Computed values

With GGA-PBE, we obtain for a GeNiPdSi(1 0 0) slab (Pmn21) (5.1 Å thick) a density of states within about 0.2 eV of the Fermi level of 0.420 states/eV per atom.

With PBE+D3(BJ), we obtain for the (111) surface of Mg3Bi (Pm-3m) (13.2 Å film) (remark: doubtful) a density of states within about 0.2 eV of the Fermi level of 0.324 states/eV per atom.

With GGA-PBEsol, we obtain for MoN2Ti2V (Imm2) a density of states within about 0.2 eV of the Fermi level of 0.744 states/eV per atom.

With r²SCAN, we obtain for CNTi2 (P4/mmm) a density of states within about 0.2 eV of the Fermi level of 0.303 states/eV per atom and a mean Fermi velocity of 6.276 10⁵ m/s.

Calculations on the (001) surface of RuRh (C2/m) (8.2 Å film) with r²SCAN yield a density of states within about 0.2 eV of the Fermi level of 1.339 states/eV per atom.

Calculations on a MoTaW(1 1 0) slab (I4mm) (11.2 Å thick) with GGA-PBEsol yield a density of states within about 0.2 eV of the Fermi level of 0.714 states/eV per atom.

With DFT-LDA, we obtain for O4TiV (I-4m2) a density of states within about 0.2 eV of the Fermi level of 0.537 states/eV per atom, a spin polarisation near the Fermi level of 91.31 % and a largest spin moment on one atom of 1.025 μB.

Calculations on the (110) surface of Li2PdAl (F-43m) (10.8 Å film) with GGA-PBEsol (remark: doubtful) yield a density of states within about 0.2 eV of the Fermi level of 0.390 states/eV per atom.

With DFT-LDA, we obtain for a C4RuSc3(1 0 0) slab (Immm) (4.9 Å thick) a density of states within about 0.2 eV of the Fermi level of 0.755 states/eV per atom.

With GGA-PBEsol, we obtain for an ordered W0.25Mo0.75N(11-20) slab (P-6m2) (4.3 Å thick) a density of states within about 0.2 eV of the Fermi level of 0.480 states/eV per atom.

Calculations on a B2FeNi(1 0 0) slab (Pmn21) (7.7 Å thick) with RPBE (remark: doubtful) yield a density of states within about 0.2 eV of the Fermi level of 0.467 states/eV per atom.

With PBE+D4, we obtain for In2B (Pnnm) a density of states within about 0.2 eV of the Fermi level of 0.326 states/eV per atom.